## amorphous HfO2 with 6.7 OH per nm², reaction OH* + OctPO3H2 → C8H18O3P* + H2O (with further changes of bonds; OctPO3H2 = octylphosphonic acid), 2.39 nm² cell, gas at 10 Pa
transition-state theory on ωB97M-V//r²SCAN+rVV10 results
remark: r2SCAN+rVV10 missed its lab check on sticking probabilities; a lower path may exist; no saddle was found; one patch of a glass that a learned potential made; other bonds change too; with estimated vibrations
log10 of the site-normalised net rate (s⁻¹) at 150 °C, parallel reactions not considered: 4.3
log10 of the site-normalised net rate (s⁻¹) at 250 °C, parallel reactions not considered: 4.2
log10 of the site-normalised net rate (s⁻¹) at 350 °C, parallel reactions not considered: 4.2
log10 of the site-normalised net rate (s⁻¹) at 450 °C, parallel reactions not considered: 4.1

## clean (100) surface of TiN, reaction MoO2(acac)2 → C10H13MoO6* + H* (by C-H scission, with the H going to the surface's N; MoO2(acac)2 = bis(acetylacetonato)dioxomolybdenum), lateral cell area 1.78 nm², under 10 Pa of gas
transition-state theory on rev-vdW-DF2//r²SCAN+rVV10 results
remark: this method missed its lab check on sticking probabilities; crowded by its periodic images; the adsorbed molecule has a nearly broken bond; the product can fall back, so it assumes a further step that takes 1 s; with estimated vibrations
log10 of the site-normalised net rate (s⁻¹) at 150 °C, parallel reactions not considered: -8.7
log10 of the site-normalised net rate (s⁻¹) at 250 °C, parallel reactions not considered: -6.9
log10 of the site-normalised net rate (s⁻¹) at 350 °C, parallel reactions not considered: -5.7
log10 of the site-normalised net rate (s⁻¹) at 450 °C, parallel reactions not considered: -4.9

## amorphous SiO₂ surface with an OH density of 4.1 nm⁻², reaction O-H* + AlH3(NMe3) → O-AlH2(NMe3)* + H2 (AlH3(NMe3) = trihydrido(trimethylamine)aluminium) at a full inhibitor layer of (dimethylamino)trimethylsilane (bound by SiMe3(NMe2) + H* → SiC3H9* + C2H7N; 2.8 per nm²), lateral cell area 1.45 nm², under 10 Pa of gas
transition-state theory on HSE06-D3(BJ)//r²SCAN+rVV10 results
remark: not checked against measurements; one patch of a glass that a learned potential made; the slab has a lower form; with estimated vibrations
log10 of the site-normalised net rate (s⁻¹) at 150 °C, parallel reactions not considered: -10.4
log10 of the site-normalised net rate (s⁻¹) at 250 °C, parallel reactions not considered: -8.6
log10 of the site-normalised net rate (s⁻¹) at 350 °C, parallel reactions not considered: -7.3